Relaxed structures from a DFT study of these cases:
- C on O's site with added H near the interface of amorphous Al2O3 on amorphous InGa3Zn2O8
- C on O's site near the interface of amorphous Al2O3 on amorphous InGa3Zn2O8

They can include metastable forms and reference structures, such as a clean host or a free molecule. Learned potentials proposed many of the starting structures, and made any amorphous part.

A periodic cell (Al52CGa30In10O157Zn20, charge +4), relaxed in r2SCAN:
270
Lattice="11 0 0 0 11 0 0 0 25.3497" pbc="T T T"
O 7.877 9.406 0.212
Ga 8.308 3.937 0.259
O 0.322 9.924 0.302
In 2.562 3.876 0.368
O 5.535 7.122 0.435
Zn 7.476 0.333 0.615
Zn 3.684 0.669 0.691
Ga 5.555 5.232 0.93
Ga 9.602 9.133 0.921
Ga 3.433 7.293 1.018
O 8.902 5.518 1.086
O 5.928 3.251 1.172
O 3.692 5.423 1.19
In 10.962 6.213 1.238
O 1.529 7.727 1.225
O 9 2.873 1.622
O 3.077 2.311 1.657
Zn 10.944 2.921 1.67
O 0.421 1.05 1.76
O 3.323 10.126 1.765
Zn 1.483 9.68 1.91
O 9 10.586 2.125
O 6.266 0.409 2.161
O 9.848 7.817 2.319
O 0.715 4.53 2.353
Ga 6.041 2.15 2.61
Zn 8.275 6.432 2.719
O 6.01 5.562 2.771
O 3.971 7.804 2.767
O 7.214 8.043 2.966
Ga 10.316 0.427 3.1
Zn 8.69 3.696 3.288
Ga 2.814 2.054 3.43
Ga 5.634 7.312 3.4
In 7.297 10.047 3.396
Ga 3.895 9.939 3.477
O 0.374 9.865 3.584
O 4.64 2.618 3.845
Zn 4.727 4.644 3.851
O 0.928 6.788 3.938
Ga 10.671 8.124 3.947
O 7.238 2.498 3.988
Ga 1.239 4.887 4.073
O 2.901 0.411 4.167
O 9.968 1.853 4.264
O 8.712 5.289 4.285
Zn 2.78 7.201 4.285
O 5.463 9.814 4.415
O 1.735 3.003 4.548
O 3.095 5.277 4.706
O 3.006 8.951 5.037
O 8.537 10.709 4.97
Zn 1.614 10.348 5.067
Ga 8.284 1.552 5.223
O 5.245 7.26 5.225
Ga 5.473 2.522 5.54
O 5.871 4.337 5.63
O 9.959 8.053 5.619
Zn 10.72 2.921 5.748
O 0.483 4.738 5.819
Ga 4.683 8.897 5.981
In 7.793 5.02 6.165
O 6.644 1.286 6.253
Zn 4.801 5.883 6.437
O 8.764 2.926 6.492
In 2.413 3.921 6.492
Zn 10.632 6.349 6.505
O 0.566 10.391 6.644
O 4.004 2.482 6.714
In 8.95 9.55 6.661
O 4.504 10.474 7.026
O 6.945 9.151 7.229
O 0.895 2.475 7.366
O 1.149 7.135 7.433
Ga 6.287 10.859 7.426
Zn 1.631 0.689 7.524
O 9.085 5.841 7.512
Ga 0.758 8.858 7.697
O 3.58 5.145 7.784
O 6.244 6.026 7.772
O 4.17 8.046 7.818
O 8.626 0.252 8.101
Ga 4.369 1.917 8.413
In 7.903 2.253 8.392
Zn 2.73 6.798 8.434
O 10.022 8.976 8.448
Ga 3.794 9.78 8.672
O 6.02 1.173 8.783
O 3.036 0.755 8.856
In 6.108 7.836 8.857
O 1.976 9.442 8.91
Ga 5.363 4.834 8.993
Ga 0.179 2.686 9.072
O 7.018 3.966 9.158
Zn 8.661 5.104 9.213
O 9.508 3.224 9.559
O 4.329 3.295 9.643
O 0.069 0.908 9.743
O 1.369 3.946 9.724
O 5.366 9.683 9.702
Ga 9.465 7.966 9.85
Ga 9.454 10.937 9.771
O 7.719 7.502 10.133
O 5.005 6.211 10.231
Zn 1.707 10.987 10.229
O 9.954 6.286 10.43
Zn 6.208 0.224 10.571
Ga 2.808 3.238 10.64
O 8.122 0.937 10.694
O 2.075 6.868 10.653
O 9.854 9.487 10.989
In 0.594 5.309 11.194
O 2.813 9.853 11.304
Ga 3.696 6.214 11.45
O 2.319 1.677 11.463
In 9.05 2.591 11.674
Zn 8.17 6.474 11.764
O 5.814 3.977 11.874
Ga 2.086 8.352 11.899
O 3.003 4.554 11.985
O 10.991 3.424 12.146
O 5.253 0.887 12.168
O 8.347 4.646 12.191
Zn 3.5 0.205 12.474
C 5.207 3.513 12.701
Ga 0.952 1.589 12.757
O 3.537 7.476 12.806
Ga 9.891 9.169 12.823
O 10.156 1.12 13
O 8.361 8.035 13.005
O 0.589 8.314 13.026
O 0.58 5.687 13.294
O 1.838 0.096 13.544
O 7.625 2.468 13.474
Ga 6.332 1.167 13.597
Zn 3.38 3.711 13.728
Al 0.282 4.074 13.893
Al 8.135 4.153 13.853
O 1.592 2.816 14.013
Ga 7.203 8.72 14.271
O 6.762 10.488 14.281
Al 0.65 7.075 14.352
O 9.753 9.937 14.489
O 9.688 3.95 14.6
Al 3.797 7.506 14.592
O 7.484 5.552 14.736
Ga 9.764 0.811 14.802
O 4.215 5.688 14.89
O 5.753 7.656 14.947
O 3.413 9.272 15.072
O 2.149 6.872 15.217
Al 2.075 10.514 15.173
O 5.57 1.528 15.299
O 10.259 7.325 15.411
Al 5.858 5.787 15.563
O 3.317 3.478 15.681
O 0.912 4.348 15.807
O 10.785 1.944 15.935
Al 1.623 2.522 15.917
Al 2.615 5.243 15.908
Al 8.652 6.574 15.851
O 8.403 0.451 16.036
O 8.091 8.345 15.976
Al 6.586 0.219 16.065
O 2.465 0.971 16.089
Al 10.038 9.031 16.073
O 0.757 9.688 16.058
Al 4.793 2.741 16.372
Al 10.032 3.691 16.389
O 5.87 4.161 16.484
Al 4.088 9.347 16.722
O 5.752 9.812 16.66
O 8.315 3.021 16.758
O 9.148 5.261 16.896
Al 6.371 8.152 16.95
O 6.876 6.377 17.043
O 4.375 7.668 17.183
Al 7.461 4.475 17.289
Al 8.359 1.469 17.479
O 2.768 5.38 17.648
O 2.981 10.172 17.681
O 6.71 1.028 17.771
O 1.696 2.634 17.83
Al 1.246 9.621 17.815
O 4.338 1.964 17.899
Al 2.758 0.983 18.088
O 10.289 9.14 18.055
O 10.423 3.49 18.191
O 1.56 7.932 18.215
Al 3.097 7.03 18.294
O 0.961 0.252 18.503
Al 1.451 4.377 18.453
O 9.513 0.935 18.618
Al 0.08 1.872 18.605
O 0.31 5.706 18.586
O 6.956 8.429 18.573
Al 9.645 5.052 18.949
O 7.676 4.803 19.016
Al 7.437 6.765 19.034
O 9.178 6.864 19.044
Al 10.935 7.397 18.986
Al 5.616 1.598 19.072
Al 9.624 10.31 19.364
O 4.73 9.158 19.75
Al 6.434 9.657 19.814
O 3.065 0.705 19.908
O 3.595 6.736 19.938
O 6.274 2.865 20.137
O 6.107 6.367 20.123
O 2.04 4.23 20.154
O 8.147 10.067 20.209
O 5.988 0.416 20.312
O 0.575 1.922 20.29
Al 1.244 0.179 20.434
O 2.006 9.511 20.484
Al 6.288 4.629 20.554
O 9.921 4.724 20.675
O 0.273 7.394 20.723
Al 3.663 10.164 20.746
O 10.607 10.397 20.775
Al 5.017 7.646 20.895
Al 3.085 5.431 20.957
Al 1.439 2.99 21.305
O 4.536 4.493 21.38
O 6.485 8.693 21.42
Al 6.816 1.654 21.513
Al 0.178 5.768 21.601
Al 1.766 8.091 21.589
O 3.628 8.414 21.945
Al 7.855 9.647 21.927
O 8.457 2.373 21.958
O 7.338 4.879 22.02
O 1.94 6.233 22.029
Al 9.003 4.215 22.114
O 1.235 0.351 22.25
O 2.797 2.461 22.33
O 0.522 3.978 22.411
O 4.084 10.954 22.424
Al 4.299 3.298 22.645
Al 10.811 10.229 22.578
O 7.147 0.129 22.693
O 5.776 2.369 22.804
O 5.191 6.651 22.835
O 9.285 9.092 22.765
O 9.901 5.958 22.858
Al 2.662 0.813 23.049
O 0.916 8.817 23.071
Al 6.658 5.848 23.342
Al 4.287 8.004 23.517
Al 5.516 10.866 23.479
Al 8.879 1.778 23.584
Al 9.381 7.475 23.556
O 10.175 0.593 23.894
O 9.379 3.615 23.958
O 7.668 7.177 23.959
Al 0.139 4.021 24.093
O 5.514 9.194 24.088
O 4.208 3.527 24.396
O 2.246 0.557 24.709
Al 5.838 2.616 24.727
O 6.684 4.649 24.722
O 2.974 7.979 24.663
Al 1.146 8.398 24.809
O 5.261 0.878 24.911
O 7.637 1.968 24.851
O 1.006 5.219 25.014
O 10.357 7.724 25.016
Al 6.688 8.236 25.026
O 0.675 2.652 25.095
Al 0.547 0.78 25.249

A periodic cell (Al52CGa30In10O157Zn20, charge +2), relaxed in r2SCAN:
270
Lattice="11 0 0 0 11 0 0 0 25.3497" pbc="T T T"
O 7.887 9.391 0.235
Ga 8.36 3.908 0.287
O 0.319 9.934 0.297
In 2.551 3.92 0.434
Zn 7.501 0.323 0.62
Zn 3.662 0.682 0.69
O 5.651 7.203 0.754
Ga 9.614 9.12 0.931
Ga 5.569 5.248 0.967
Ga 3.458 7.354 1.021
O 8.975 5.48 1.132
O 5.848 3.213 1.219
O 3.713 5.483 1.174
In 0.003 6.216 1.221
O 1.539 7.745 1.21
O 3.041 2.305 1.671
O 9.019 2.837 1.653
Zn 10.959 2.912 1.7
O 3.321 10.118 1.745
O 0.41 1.032 1.787
Zn 1.475 9.703 1.917
O 9.014 10.567 2.138
O 6.284 0.367 2.154
O 0.816 4.513 2.309
O 9.884 7.8 2.32
Ga 6.036 2.098 2.629
O 6.032 5.5 2.814
Zn 8.328 6.387 2.763
O 3.961 7.83 2.794
Ga 10.31 0.405 3.14
O 7.297 7.986 3.132
Zn 8.693 3.623 3.336
Ga 5.653 7.281 3.323
Ga 2.816 2.015 3.44
In 7.309 10.017 3.406
Ga 3.885 9.881 3.465
O 0.385 9.846 3.604
O 4.64 2.548 3.873
Zn 4.771 4.577 3.897
O 0.979 6.76 3.911
O 7.245 2.424 4
Ga 10.716 8.089 3.951
O 2.884 0.362 4.144
Ga 1.275 4.859 4.061
O 9.958 1.843 4.293
O 8.729 5.221 4.322
Zn 2.832 7.164 4.34
O 5.463 9.811 4.395
O 1.732 2.968 4.542
O 3.114 5.224 4.694
O 8.587 10.67 4.961
O 3.014 8.932 5.063
Zn 1.631 10.325 5.108
O 5.209 7.226 5.164
Ga 8.275 1.5 5.273
Ga 5.464 2.436 5.575
O 10.018 7.988 5.631
O 5.876 4.256 5.65
Zn 10.685 2.922 5.779
O 0.495 4.71 5.797
Ga 4.731 8.883 5.968
In 7.785 4.977 6.198
O 6.646 1.208 6.265
Zn 4.801 5.866 6.399
O 8.746 2.876 6.545
In 2.414 3.853 6.485
Zn 10.669 6.293 6.559
In 8.966 9.474 6.641
O 3.997 2.417 6.734
O 0.547 10.314 6.656
O 4.561 10.46 7.023
O 6.952 9.068 7.168
O 0.876 2.451 7.362
O 9.106 5.78 7.531
O 1.205 7.05 7.49
Ga 6.348 10.796 7.509
Zn 1.52 0.634 7.616
O 3.599 5.078 7.723
O 6.266 5.971 7.72
Ga 0.785 8.774 7.705
O 4.194 8.02 7.753
O 8.548 0.164 8.067
Ga 4.362 1.858 8.44
In 7.878 2.219 8.474
Zn 2.821 6.739 8.52
O 10.036 8.93 8.452
Ga 3.816 9.749 8.632
O 6.02 1.15 8.815
In 6.117 7.78 8.815
O 3.027 0.696 8.852
Ga 5.313 4.792 8.941
O 2.004 9.39 8.897
Ga 0.155 2.672 9.075
O 6.982 3.964 9.215
Zn 8.647 5.083 9.246
O 0.083 0.828 9.588
O 9.489 3.196 9.576
O 5.428 9.657 9.626
O 4.314 3.256 9.659
O 1.349 3.908 9.725
Ga 9.457 10.883 9.716
Ga 9.479 7.935 9.869
O 4.724 6.255 9.977
O 7.725 7.443 10.112
Zn 1.711 10.925 10.237
O 9.984 6.252 10.417
Zn 6.233 0.154 10.649
O 8.142 0.931 10.596
Ga 2.791 3.191 10.652
O 2.033 6.822 10.716
O 9.87 9.479 10.986
In 0.6 5.246 11.244
O 2.811 9.788 11.306
O 2.204 1.625 11.413
Ga 3.7 6.122 11.476
In 8.954 2.549 11.724
Zn 8.284 6.444 11.76
Ga 2.107 8.288 11.934
O 2.889 4.507 11.982
O 5.169 0.842 12.076
O 10.918 3.359 12.17
O 8.364 4.633 12.176
O 5.517 5.346 12.366
Zn 3.459 0.171 12.459
Ga 0.861 1.572 12.738
O 3.57 7.423 12.811
Ga 9.945 9.211 12.841
O 10.069 1.054 13.012
O 8.571 7.917 13
O 0.61 8.3 13.072
C 5.814 4.591 13.208
Ga 5.633 2.153 13.276
O 0.387 5.642 13.332
O 7.468 2.522 13.36
O 1.762 0.06 13.49
Zn 3.467 3.379 13.557
Al 8.012 4.192 13.839
O 6.851 10.243 13.812
O 1.517 2.764 14.001
Al 0.177 4.018 13.953
Ga 7.297 8.562 14.155
Al 0.616 7.026 14.361
O 9.796 9.93 14.549
O 9.552 3.76 14.647
Al 3.811 7.488 14.601
Ga 9.668 0.799 14.824
O 7.65 5.676 14.783
O 5.831 7.627 14.932
O 4.263 5.753 15.027
O 3.4 9.279 15.007
O 5.538 1.53 15.126
Al 2.046 10.502 15.109
O 2.146 6.83 15.151
Al 6.553 0.079 15.293
Al 5.956 5.81 15.536
O 3.307 3.476 15.605
O 10.334 7.277 15.55
O 0.877 4.31 15.776
Al 2.654 5.2 15.821
O 8.172 0.492 15.938
Al 1.616 2.534 15.864
O 2.45 0.968 16.017
O 10.737 1.864 16.001
Al 8.716 6.551 15.966
O 8.164 8.328 15.966
Al 10.081 8.998 16.102
O 0.79 9.693 16.08
Al 4.838 2.777 16.211
Al 9.893 3.513 16.45
O 5.962 4.159 16.373
O 5.814 9.894 16.389
Al 4.154 9.438 16.615
Al 6.438 8.232 16.818
O 9.093 5.126 16.95
O 8.209 2.856 17.055
O 6.886 6.413 17.092
O 4.39 7.77 17.117
Al 7.417 4.396 17.389
Al 8.09 1.211 17.575
O 2.732 5.393 17.57
O 3.069 10.236 17.632
O 4.471 2.032 17.719
O 1.728 2.618 17.772
Al 1.346 9.667 17.79
Al 2.863 1.064 17.937
O 10.307 9.131 18.064
O 10.487 3.479 18.213
Al 3.105 7.047 18.158
O 1.595 7.988 18.207
O 6.65 0.595 18.342
Al 1.404 4.384 18.372
O 9.529 0.814 18.504
Al 0.094 1.818 18.534
O 0.289 5.747 18.546
O 6.971 8.557 18.469
O 1.078 0.246 18.573
Al 9.631 5.076 18.92
Al 10.942 7.443 18.928
Al 7.4 6.857 18.96
O 9.157 6.896 18.962
O 7.635 4.828 19.084
Al 5.289 1.587 19.267
Al 6.5 10.066 19.438
Al 9.598 10.25 19.37
O 3.533 0.964 19.684
O 4.853 9.353 19.681
O 3.613 6.816 19.8
O 2.048 4.278 20.084
O 6.098 6.452 20.089
O 0.637 1.926 20.242
O 6.147 2.903 20.185
O 8.104 10.098 20.241
Al 1.147 0.179 20.487
O 5.826 0.459 20.63
Al 6.278 4.7 20.558
O 2.25 9.762 20.584
O 9.922 4.788 20.652
O 0.321 7.519 20.659
Al 5.055 7.848 20.675
Al 3.935 10.498 20.696
O 10.604 10.337 20.772
Al 3.088 5.531 20.859
Al 1.454 3.055 21.255
O 4.514 4.624 21.405
Al 6.746 1.743 21.583
Al 0.175 5.867 21.553
Al 1.865 8.19 21.55
O 6.421 8.59 21.608
O 1.923 6.28 21.945
O 3.724 8.216 21.908
Al 7.734 9.636 21.932
O 8.425 2.408 21.957
O 7.331 4.927 22.044
Al 9.012 4.267 22.11
O 1.149 0.442 22.277
O 2.82 2.486 22.275
O 0.512 3.994 22.383
O 4.038 10.956 22.501
Al 10.757 10.233 22.612
Al 4.273 3.419 22.685
O 9.234 9.109 22.749
O 7.157 0.158 22.798
O 9.898 6.019 22.81
O 5.765 2.5 22.872
O 0.945 8.867 23.043
Al 2.616 0.855 23.064
Al 6.694 5.798 23.458
O 5.115 6.408 23.451
Al 4.32 7.928 23.514
Al 5.503 10.822 23.534
Al 8.814 1.755 23.574
Al 9.359 7.504 23.558
O 10.124 0.585 23.913
O 9.378 3.635 23.944
Al 0.15 3.996 24.074
O 7.695 7.141 24.053
O 5.494 9.159 24.159
O 4.149 3.514 24.446
O 2.213 0.579 24.718
O 2.99 8.04 24.661
Al 5.804 2.626 24.776
O 6.739 4.609 24.835
Al 1.169 8.427 24.793
O 5.248 0.88 24.926
O 7.633 1.984 24.891
O 1.009 5.213 24.982
O 10.38 7.739 24.992
O 0.638 2.645 25.109
Al 6.682 8.209 25.083
Al 0.516 0.788 25.267

A periodic cell (Al52CGa30In10O157Zn20), relaxed in r2SCAN:
270
Lattice="11 0 0 0 11 0 0 0 25.3497" pbc="T T T"
Ga 8.373 3.906 0.241
O 7.874 9.377 0.236
O 0.291 9.908 0.294
In 2.524 3.898 0.445
Zn 7.57 0.339 0.719
Zn 3.62 0.667 0.686
O 5.628 7.192 0.767
Ga 9.59 9.087 0.937
Ga 5.548 5.235 0.981
Ga 3.431 7.336 1.028
O 5.792 3.19 1.223
O 3.688 5.467 1.173
O 8.947 5.463 1.176
In 10.978 6.187 1.248
O 1.51 7.725 1.21
O 8.976 2.817 1.628
O 2.995 2.28 1.684
Zn 10.921 2.871 1.701
O 3.289 10.104 1.749
O 0.361 0.989 1.777
Zn 1.439 9.698 1.92
O 8.98 10.551 2.144
O 6.266 0.347 2.176
O 0.781 4.466 2.329
O 9.86 7.789 2.333
Ga 6.017 2.085 2.635
O 5.993 5.493 2.829
Zn 8.296 6.382 2.792
O 3.92 7.811 2.805
O 7.258 7.976 3.149
Ga 10.283 0.373 3.165
Zn 8.673 3.636 3.306
Ga 5.612 7.274 3.355
Ga 2.799 1.994 3.463
Ga 3.833 9.851 3.476
In 7.272 10.001 3.461
O 0.363 9.819 3.616
O 4.625 2.52 3.885
Zn 4.757 4.559 3.93
O 0.947 6.718 3.893
O 7.251 2.421 3.973
Ga 10.694 8.058 3.972
Ga 1.253 4.812 4.085
O 2.831 0.33 4.152
O 9.968 1.838 4.29
O 8.701 5.206 4.329
Zn 2.792 7.13 4.363
O 5.411 9.76 4.404
O 1.727 2.942 4.572
O 3.09 5.199 4.698
O 8.622 10.655 4.943
O 2.955 8.908 5.071
O 5.144 7.205 5.189
Zn 1.581 10.312 5.156
Ga 8.275 1.491 5.252
Ga 5.46 2.419 5.59
O 9.989 7.955 5.638
O 5.875 4.236 5.653
Zn 10.687 2.884 5.83
O 0.49 4.684 5.829
Ga 4.643 8.851 6.001
O 6.627 1.129 6.172
In 7.785 4.956 6.232
Zn 4.777 5.842 6.441
O 8.737 2.842 6.531
In 2.408 3.847 6.543
Zn 10.696 6.288 6.617
In 9.045 9.505 6.679
O 0.493 10.256 6.697
O 4.011 2.421 6.755
O 4.541 10.435 7.026
O 7.016 9.092 7.2
O 0.918 2.398 7.383
O 9.134 5.725 7.529
O 1.275 7.042 7.478
Ga 6.325 10.785 7.477
Zn 1.486 0.539 7.744
O 6.278 5.979 7.697
O 3.593 5.084 7.762
O 4.184 8.027 7.817
Ga 0.774 8.723 7.796
O 8.688 0.189 8.06
Ga 4.403 1.895 8.467
In 7.979 2.203 8.51
O 10.02 8.843 8.508
Zn 2.825 6.699 8.69
Ga 3.832 9.767 8.689
O 6.08 1.172 8.754
In 6.144 7.793 8.81
O 3.102 0.707 8.89
O 1.986 9.494 8.899
Ga 5.424 4.811 8.992
Ga 0.295 2.679 9.13
O 7.093 3.978 9.167
Zn 8.77 5.085 9.31
O 9.609 3.18 9.549
O 0.18 0.812 9.626
O 5.493 9.706 9.619
O 4.428 3.287 9.682
O 1.502 3.918 9.726
Ga 9.529 10.866 9.731
O 4.827 6.286 10.004
Ga 9.443 7.858 9.975
O 7.695 7.293 10.128
O 10.106 6.208 10.309
Zn 1.825 10.982 10.352
Zn 6.29 0.224 10.629
O 8.209 0.968 10.563
O 2.103 6.867 10.634
Ga 2.927 3.262 10.733
O 9.799 9.451 10.987
In 0.729 5.337 11.232
O 2.966 9.785 11.31
O 2.362 1.669 11.434
In 9.176 2.552 11.684
Ga 4.197 6.051 11.713
Zn 7.69 6.244 11.828
Ga 2.204 8.255 11.875
O 3.056 4.576 12.032
O 5.297 1.044 12.058
O 0.072 3.457 12.111
O 8.453 4.509 12.144
O 5.837 5.342 12.377
Zn 3.654 0.192 12.476
Ga 1.041 1.601 12.773
O 3.61 7.431 12.844
Ga 9.884 9.135 12.824
O 10.277 1.047 12.854
O 8.447 7.866 12.912
O 0.635 8.341 13.02
Ga 6.073 2.248 13.223
O 0.542 5.697 13.341
C 5.858 4.229 13.415
O 1.951 0.09 13.464
O 7.984 2.196 13.586
Zn 3.847 3.938 13.741
Al 8.027 4.128 13.816
O 6.696 10.209 13.788
Al 0.221 4.072 13.895
O 1.492 2.815 14.048
Ga 7.22 8.534 14.106
Al 0.616 7.103 14.356
O 9.678 10.028 14.428
Ga 9.438 1.002 14.592
O 9.625 3.91 14.627
O 7.698 5.676 14.748
Al 3.764 7.51 14.651
O 5.78 7.521 14.892
O 5.566 1.605 15.027
Al 5.879 5.515 15.01
O 4.092 5.757 14.985
O 3.377 9.293 15.034
Al 2.031 10.518 15.089
Al 6.488 0.07 15.276
O 2.081 6.931 15.263
O 10.268 7.365 15.472
O 3.292 3.487 15.625
Al 1.583 2.549 15.843
O 8.11 0.476 15.921
O 10.637 1.906 15.931
O 0.883 4.345 15.867
Al 2.556 5.236 15.868
O 8.097 8.376 15.894
O 2.399 0.97 16.03
Al 8.666 6.586 15.951
Al 9.97 9.098 15.98
O 0.716 9.734 16.011
Al 4.844 2.806 16.18
Al 9.902 3.577 16.415
O 5.902 4.23 16.379
O 5.763 9.877 16.374
Al 4.114 9.446 16.64
Al 6.365 8.141 16.759
O 8.17 2.941 16.994
O 9.14 5.187 16.961
O 7.027 6.449 17.146
O 4.365 7.774 17.122
Al 7.389 4.535 17.326
Al 8.078 1.281 17.502
O 2.701 5.405 17.613
O 3.006 10.232 17.64
O 4.458 2.005 17.663
Al 1.252 9.679 17.728
O 1.698 2.605 17.776
Al 2.832 1.069 17.906
O 10.271 9.166 18.036
O 10.475 3.498 18.212
Al 3.066 7.065 18.154
O 1.557 8.016 18.192
O 6.645 0.647 18.317
Al 1.345 4.384 18.353
O 6.93 8.604 18.409
O 9.477 0.857 18.501
Al 0.061 1.831 18.522
O 1.023 0.24 18.574
O 0.266 5.767 18.596
Al 9.593 5.093 18.927
Al 7.409 6.925 18.922
Al 10.916 7.471 18.924
O 7.632 4.835 19.077
O 9.154 6.936 19.051
Al 5.274 1.609 19.217
Al 9.565 10.275 19.337
Al 6.497 10.108 19.358
O 3.542 0.977 19.656
O 4.868 9.395 19.709
O 3.592 6.849 19.801
O 6.091 2.97 20.129
O 2.02 4.273 20.076
O 6.103 6.508 20.068
O 0.61 1.923 20.241
O 8.071 10.067 20.221
Al 1.106 0.177 20.475
Al 6.298 4.762 20.506
O 5.86 0.523 20.629
O 0.329 7.556 20.65
O 2.24 9.783 20.6
O 9.899 4.756 20.662
Al 5.04 7.87 20.678
Al 3.911 10.527 20.686
Al 3.063 5.533 20.829
O 10.56 10.343 20.761
Al 1.417 3.063 21.251
O 4.494 4.651 21.399
Al 6.687 1.887 21.488
Al 0.147 5.887 21.512
Al 1.858 8.188 21.542
O 6.372 8.579 21.688
O 1.9 6.272 21.927
O 3.705 8.212 21.918
Al 7.722 9.59 21.903
O 8.37 2.373 21.99
O 7.31 4.918 22.035
Al 9.008 4.259 22.153
O 1.122 0.428 22.275
O 2.797 2.482 22.261
O 0.485 3.982 22.398
O 4.037 10.966 22.491
Al 10.742 10.199 22.592
Al 4.239 3.438 22.673
O 9.216 9.078 22.722
O 9.888 6.079 22.75
O 7.22 0.105 22.876
O 5.734 2.505 22.855
O 0.933 8.852 23.046
Al 2.593 0.852 23.054
Al 8.543 1.364 23.47
Al 6.676 5.776 23.463
O 5.1 6.399 23.476
Al 4.305 7.918 23.52
Al 5.489 10.811 23.544
Al 9.335 7.496 23.559
O 10.053 0.491 23.881
O 9.338 3.823 23.963
Al 0.106 3.979 24.083
O 7.676 7.118 24.072
O 5.46 9.159 24.19
O 4.113 3.507 24.437
O 2.172 0.568 24.707
O 2.968 8.02 24.665
Al 5.774 2.622 24.779
O 6.701 4.582 24.844
Al 1.143 8.401 24.795
O 5.19 0.888 24.907
O 7.607 1.934 24.876
O 0.988 5.178 25.007
O 10.356 7.714 24.998
O 0.566 2.606 25.102
Al 6.66 8.198 25.093
Al 0.462 0.761 25.246
